First-principles data

Compound; Case; Method; Formation energy [eV per atom]
TaRhTe2S2; two-dimensional (2D) nanosheet; GGA-PBE; -0.65